Computed values

At the r²SCAN+rVV10 level, La4Th in I4/m shows a net magnetization of 0.00 μ_B/atom.
According to r2SCAN, cubic Fe3PdN in Pm-3m has a net magnetization of 1.76 μ_B/atom.